monoclinic (P21/c) ZrO2 with Er on 6.25% of the cation sites and compensating vacancies on 1.56% of the O sites, clamped to the polar phase's (111) plane at +2% biaxial strain, in its own lowest orientation, one quasi-random Zr30Er2O63 cell | HSE06 on r2SCAN+rVV10 geometries (remark: not checked against measurements) | film energy relative to the polar orthorhombic phase (Pca2_1) film: -4.8 meV per formula unit
clean ZnO(10-10) (wurtzite), reaction AlMe3 → AlMe2* + Me* (dissociative adsorption), 1.34 nm² cell | transition-state theory on rev-vdW-DF2//r2SCAN+rVV10 (remark: r2SCAN+rVV10 missed its lab check on barriers) | log10 of the surface reaction rate constant in s⁻¹, starting from the adsorbed state, at 100 °C: -3.4 | log10 of the surface reaction rate constant in s⁻¹, starting from the adsorbed state, at 200 °C: 0.1 | log10 of the surface reaction rate constant in s⁻¹, starting from the adsorbed state, at 300 °C: 2.4 | log10 of the surface reaction rate constant in s⁻¹, starting from the adsorbed state, at 400 °C: 4.0
adsorbate-free Ir(111), surface Ir atom (bonded to 9 Ir, and to C and W of the adsorbate; 0.2 Å above the adsorbate-free surface's top heavy atom; one of 2 alike) beside the adsorbed product of the step W(CO)6 → W(CO)5* + CO*, coverage 0.98 per nm² | r2SCAN ΔSCF on r2SCAN+rVV10 geometries (remark: its lab check passed, but had no case like this; the product may have lower forms) | binding energy of the Ir 4f7/2 photoemission line (zero at the Fermi level, calibrated using one measured line): 60.61 eV | XPS chemical shift of Ir 4f7/2 from the substrate component: -0.20 eV | Ir 4f7/2 CLS in the initial-state approximation, relative to the substrate peak: -0.38 eV | relaxation contribution to the Ir 4f7/2 chemical shift with respect to the substrate peak: 0.18 eV
a-InGaZnO (In:Ga:Zn = 2:1:3), O atom (bonded to 2 In and 1 Ga; to 2 In, 1 Ga and 1 Zn without the defect; 3.06 Å from the defect) at interstitial H (charge -1; as a hydroxyl; nearest metals Zn at 2.5 Å, Ga at 2.7 Å, Zn at 2.7 Å, In at 2.9 Å and In at 2.9 Å) | DFT (r2SCAN) (remark: not checked against measurements; a learned potential made the glass; it may ionize in a larger cell; metals trap two of the electrons, and in HSE06 such forms are almost never as stable as charge +1; includes a lasting rearrangement of the glass; without the cell's charged background, about 0.2 eV higher per unit of positive charge; with the core hole its sign may differ) | O 1s binding energy shift without final-state effects, relative to the O average in the defect-free film: -0.24 eV | O 1s binding energy shift in the initial-state approximation, relative to the same atom without the defect: -0.72 eV
Zr_1 on clean TiC(100) | transition-state theory on r2SCAN+rVV10 (remark: this method missed its lab check on barriers) | per-path rate constant for hopping in the lowest-barrier direction at 25 °C: 14000 s⁻¹ | per-path rate constant for hopping in the lowest-barrier direction at 100 °C: 810000 s⁻¹ | per-path rate constant for hopping in the lowest-barrier direction at 250 °C: 8.3e+07 s⁻¹ | per-path rate constant for hopping in the lowest-barrier direction at 400 °C: 1.1e+09 s⁻¹
the reaction CH2CHCH2* → CH2CCH2* + H* on Ni-terminated δ-Ni2Si(100) (axes b < a < c) precovered with 1.9 Cl per nm², 1.05 nm² cell | harmonic transition-state theory on optB88-vdW//rev-vdW-DF2 (remark: the same calculation in rev-vdW-DF2 missed its lab check on clean surfaces' barriers; the layer rearranges into a higher form than its reference, and a lower one may exist) | log10 of the backward rate constant in site⁻¹ s⁻¹ at 300 °C and unit coverages: 10.6
a-InGaZnO (In:Ga:Zn = 4:1:1), O atom (bonded to 2 In and 1 Ga; 2.85 Å from the defect) at an O vacancy with one H 3.2 Å away (charge -1; as H on metal; the missing O was bonded to 2 In, 1 Ga and 1 Zn; the metals nearest to the vacant site are Ga at 1.5 Å, In at 1.9 Å, In at 2.1 Å, Ga at 3.7 Å and In at 3.8 Å) | HSE06 on r2SCAN geometries (remark: such values missed their lab check; a learned potential made the glass; it may ionize in a larger cell; metals trap two of the electrons, and in HSE06 such forms are almost never as stable as charge +1; includes a lasting rearrangement of the glass) | ¹⁷O quadrupole coupling C_Q (eQV_zz/h): 4.00 MHz
clean GaAs(110), reaction PH2C(CH3)3(g) → PHC(CH3)3* + H* (dissociative adsorption; PHC(CH3)3 goes to the As atom and H to the Ga atom) at two top atoms that face each other across a trough (bare Ga and bare As), 1.35 nm² cell | ωB97M-V//r2SCAN+rVV10 (remark: not checked against measurements) | E_ads before reaction (negative = bound): -1.21 eV | ΔE_rxn from the separated reactants to the product: -0.28 eV
a-InGaZnO (In:Ga:Zn = 3:2:1), O atom (of a hydroxyl; neighbours In at 2.20 Å (which has 6 O), In at 2.21 Å (5 O); H at 1.002 Å; 1.0 Å from the defect) at interstitial H (charge +1; as a hydroxyl; nearest metals In at 2.4 Å, In at 2.6 Å, Ga at 3.0 Å, In at 3.1 Å and In at 3.3 Å) | LAK ΔSCF on r2SCAN geometries (remark: a learned potential made the glass; without the cell's charged background, about 0.2 eV higher per unit of positive charge) | ΔEB(O 1s) with respect to the pristine-film O average: 1.04 eV
the reaction cyclo[CH(SiCl)CHCHCHCH]* → (Cp)* + SiCl* on Sc/Si-terminated ScSi(010) (axes c < a < b) | harmonic transition-state theory on r2SCAN+rVV10//rev-vdW-DF2 (remark: the same calculation in rev-vdW-DF2 missed its lab check on barriers; the path may rise further; only an estimate, as no saddle converged) | log₁₀ of the forward rate constant kf (s⁻¹) at 200 °C: 9.0 | log₁₀ of the forward rate constant kf (s⁻¹) at 300 °C: 9.4 | log₁₀ of the forward rate constant kf (s⁻¹) at 400 °C: 9.7
bixbyite In2O3 [Ia-3], Ti on In's site next to interstitial O, charge -1, C1 symmetry | RPBE at r2SCAN's lattice | length of the defect's O-Ti bond: 1.804 Å
the reactant complex of the gas-phase ligand exchange W(CH3)3F3 + Al(CH3)3 → W(CH3)4F2 + Al(CH3)2F, singlet | PW6B95-D3(BJ)//ωB97X-D3(BJ) (remark: not checked against measurements) | H − H(separated reactants) at 298 K: -59.5 kJ mol⁻¹
the reaction Ni(EtCp)2* → Ni(EtCp)* + (EtCp)* on Al/Ni-terminated NiAl(110) precovered with 1.8 CH3CH(CH2)CH3 per nm², 1.64 nm² cell | harmonic transition-state theory on rev-vdW-DF2 (remark: this method missed its lab check on clean surfaces' barriers; DFT didn't follow the whole path; may be too fast, as any rise to the separated fragments isn't counted) | log₁₀ of the forward rate constant kf (s⁻¹) at 200 °C: 2.9 | log₁₀ of the forward rate constant kf (s⁻¹) at 300 °C: 4.6 | log₁₀ of the forward rate constant kf (s⁻¹) at 400 °C: 5.9 | common logarithm of the reaction probability per surface collision from the gas phase at 300 °C, layer blocking not included: -4.9
α-cristobalite SiO2(101) with single silanols (one OH per surface Si) at 4.9 per nm², reaction O-Si(nPr)Cl2* + H2O + H2O → O-Si(nPr)Cl(OH)* + HCl + H2O (co-reactant's ligand exchange; following O-H* + Si(nPr)Cl3 → O-Si(nPr)Cl2* + HCl; the grafted Si is bonded to one O of the surface), 1.63 nm² cell | RPBE//r2SCAN+rVV10 (remark: r2SCAN+rVV10 missed its lab check on barriers; a higher saddle may lie on the way; a lower path may exist) | activation barrier, largest rise from a minimum to a saddle: 1.01 eV | reverse barrier (largest rise from a minimum to a saddle): 1.06 eV
unmodified MgO (100) surface, ordered monolayer of the amine C6H7N (R-NH2 → RNH2*, R = phenyl), 4.55 molecules per nm², 2 per cell | r2SCAN+rVV10 on rev-vdW-DF2 geometries (remark: not checked against measurements; not every molecule is bonded to the surface) | per-molecule reaction energy ΔEr (from the uncoated surface and gaseous reactant, ΔEr < 0 favorable): -0.99 eV
phosphorus atom replacing ruthenium at the Σ3 [1-10](112) symmetric tilt grain boundary in RuAl of CsCl type, one solute atom per 0.87 nm² | DFT-PBEsol (remark: not checked against measurements) | E_seg at the most stable segregation site, relative to a substitutional site in bulk RuAl (negative if bound): -0.97 eV
bare m-ZrO2(001) surface, ordered monolayer of the alcohol C12H26O (R-OH → RO* + H*, R = dodecyl, H* on a surface anion) | BEEF-vdW on rev-vdW-DF2 geometries (remark: not checked against measurements; the surface may rebuild to a lower form; a small difference, which magnifies errors; at one density or more, includes a rearrangement of the surface) | ΔE per added molecule (2.48 → 3.73 molecules/nm², ΔE < 0 favorable): -1.9 eV
β-Si3N4(10-10) with 4.5 × 10¹⁴ NH2/cm² and 4.5 × 10¹⁴ NH/cm², etch step (*N)3Si(NH2) + HF(g) + H2O(g) → (*N)3SiF + H2O(g) + NH3(g) (HF replacing NH2, with H2O as the proton's relay), 1.32 nm² cell | transition-state theory on RPBE//r2SCAN+rVV10 (remark: r2SCAN+rVV10 missed its lab check on barriers; a proton is already shared or passed in the adsorbed state; this method's largest rise lies between other states) | log10 k (k in s⁻¹, reaction from the adsorbed state, 25 °C): -0.8 | log10 k (k in s⁻¹, reaction from the adsorbed state, 250 °C): 5.6 | log10 k (k in s⁻¹, reaction from the adsorbed state, 600 °C): 9.1
a-InGaZnO (In:Ga:Zn = 2:3:1), O atom (bonded to 1 In and 2 Ga; 2.33 Å from the defect) at interstitial H (charge -1; as a hydroxyl; nearest metals Zn at 2.3 Å, Ga at 2.5 Å, In at 2.7 Å, In at 3.0 Å and Ga at 3.1 Å) | LAK on r2SCAN geometries (remark: such values missed their lab check; a learned potential made the glass; it may ionize in a larger cell; metals trap two of the electrons, and in HSE06 such forms are almost never as stable as charge +1; includes a lasting rearrangement of the glass) | ¹⁷O quadrupole coupling C_Q (eQV_zz/h): 5.18 MHz
IGZO (InGaZnO4) [P2/m], Si atom occupying a Ga lattice site adjacent to a F interstitial defect, with its cations ordered, net spin 2 μB at charge +2 and 1 μB at charge +1 | HISS (remark: the same atoms are lower as another defect; the pair isn't bound at some charges; this method missed its lab check) | transition level ε(+2/+1) measured from the VBM: 0.64 eV | transition level ε(+2/+1) measured down from the CBM: 3.41 eV
cubic Sc2O3 [Ia-3], W on Sc's site, on the 8a site with 6 O neighbours at a mean 2.12 Å | DD-RSH-CAM (remark: a charge may not be stable; a further charge may be stable) | lowest thermodynamically stable charge state: -3 e
surface reaction CH3CH2OH_ads → CH3CH2O_ads + H_ads on Ru(0001) with 2.0 × 10¹⁴ cm⁻² of preadsorbed CH2CHCHCH2, 1.02 nm² cell | r2SCAN+rVV10//rev-vdW-DF2 (remark: the same calculation in rev-vdW-DF2 missed its lab check on clean surfaces' barriers) | activation barrier relative to the adsorbed reactant: 0.56 eV | activation barrier for the back reaction starting from separately adsorbed products: 1.36 eV
N-decorated O vacancy near the interface of amorphous Al2O3 on amorphous In3GaZn2O8, 2.6 Å into the amorphous In3GaZn2O8 from interface 1 | HISS (remark: one site in one model; shallow levels aren't counted; the defect moves or rebonds away from this site; includes a wider rearrangement of the stack; a more oxidized form may be more stable) | most stable defect charge state with the Fermi energy at the amorphous In3GaZn2O8 valence-band edge: 5 e
In2 cluster on Rh(111), lowest form found, unreacted with the surface | RPBE (remark: the same calculation in r2SCAN+rVV10 missed its lab check) | island binding energy per atom with respect to well-separated adatoms (> 0 if bound): 0.01 eV | energy required to detach a single atom from the cluster onto the bare surface as an isolated adatom: 0.01 eV | cohesive energy per atom of the adsorbed cluster, including its bonding to the surface, vs. free atoms (positive = bound): 2.88 eV
gallium nitride (GaN), Ca atom occupying a Ga lattice site adjacent to a Ga interstitial, in its lowest form at each charge | hybrid DFT (HSE06) (remark: not checked against measurements) | Fermi level above EV at which the stable charge state changes between +2 and 0, for a hydrostatic volume change of -1.5%: 3.153 eV | Fermi level above EV at which the stable charge state changes between +2 and 0, for a hydrostatic volume change of +1.5%: 2.989 eV | (+2/0) charge transition level above the VBM at -2% biaxial strain in the (001) plane: 3.007 eV | (+2/0) charge transition level above the VBM at +2% biaxial strain in the (001) plane: 2.939 eV | thermodynamic transition level (+2/0) relative to the valence band maximum, uniaxial stress along [100] giving -1% strain, energetically preferred orientation: 3.000 eV | thermodynamic transition level (+2/0) relative to the valence band maximum, uniaxial stress along [100] giving +1% strain, energetically preferred orientation: 3.010 eV
SiO2 on the polar faces of 4H-SiC, Si atom (bonded to 3 O at 1.64 to 1.67 Å and 1 Si at 2.63 Å; 1.3 Å from the defect's centre; 3.6 Å into the amorphous SiO2 from the interface at the C face (000-1) of 4H-SiC) at an O vacancy (charge 0; 2.5 Å into the amorphous SiO2 from the interface at the C face (000-1) of 4H-SiC) in a stack | hybrid DFT (HSE06) (remark: one small model of the interface) | IAO-derived net atomic charge q(Si) in the ground state: 1.40 e
Hf substituting for Ga near the a-Al2O3/a-InGaZnO4 interface, 0.4 Å into the amorphous InGaZnO4 from interface 2, at a site bonded to 5 O | hybrid DFT (HSE06) (remark: one site in one model) | M_tot (spin) for charge state +1: 0.00 Bohr magnetons | nearest-neighbor distance of the Hf atom, to O, charge state +1: 1.977 Å | intrinsic atomic orbital (IAO) partial charge of Hf in charge state +1: 1.57 e
β-gallium(III) oxide, Mg atom occupying a Ga lattice site adjacent to a Si atom occupying a Ga lattice site, charge 0, on the Ga site with 6 O at 1.94 to 2.07 Å and the Ga site with 4 O at 1.84 to 1.87 Å | DFT (r2SCAN) (remark: such values missed their lab check) | ΔEB(O 1s) w.r.t. perfect bulk (initial-state approx., 1 atom, 0.8 Å from defect center): 0.10 eV | initial-state O 1s ΔBE referenced to the defect-free host (1 atom, distance to defect center 2.2 Å, algebraic minimum over 2 nonequivalent sites at that distance): -0.72 eV | initial-state O 1s core-level shift (CLS, binding-energy scale) from pristine bulk for one atom in the shell 2.2 Å from the defect center, higher in value of the shell's 2 site classes: 0.50 eV | ΔEB(O 1s) w.r.t. perfect bulk (initial-state approx., 1 atom, 2.3 Å from defect center): -0.42 eV | ΔEB(O 1s) w.r.t. perfect bulk (initial-state approx., 1 atom, 2.8 Å from defect center): 0.43 eV | ΔEB(O 1s) w.r.t. perfect bulk (initial-state approx., 1 atom, 2.9 Å from defect center): 0.14 eV
HF-mediated aqueous Si-O bond scission in SiH(CH3)2-OSiH3, modelling a silylated oxide or a low-k film, 3 further explicit waters, etchant at 1 mol/L, associative path | LC-ωPBE-D3(BJ)/SMD//B3LYP-D4 (remark: this method missed its lab check) | overall free-energy barrier ΔG‡ (25 °C, largest climb from the reactants or any earlier minimum): 87.0 kJ mol⁻¹ | log10(k_Eyring/s⁻¹) per bond at 25 °C with 1 mol/L etchant: -2.4
otherwise H-covered InN(0001), reaction SiH3* + H* → SiH4(g) (recombinative desorption) at two neighbouring top atoms (In-SiH3 and In-H), H on three top atoms in four, 1.30 nm² cell | RPBE//r2SCAN+rVV10 (remark: r2SCAN+rVV10 missed its lab check on barriers; its electronic state is in doubt) | ΔE‡: 1.21 eV | reverse activation energy from the adsorbed products: 0.58 eV
monoclinic hafnia [P2_1/c], C atom occupying an O lattice site adjacent to a La atom occupying a Hf lattice site, charge 0, spin 1/2, on the O site with 4 Hf at a mean 2.20 Å, about C1 symmetry, nucleus: O with 3 Hf at 2.02 to 2.14 Å, 4.49 Å from the atom with the most spin | hybrid DFT (HSE06) | integrated p spin density inside the atomic PAW sphere: 0.012 electrons
HfZrO4 [P-1], interstitial Ag, an ordered alloy | DFT (r2SCAN) | Q_Bader(Ag), q = +3: 1.07 e | Q_Bader(Ag), q = +2: 0.82 e | Q_Bader(Ag), q = +1: 0.53 e | Q_Bader(Ag), q = -1: -0.21 e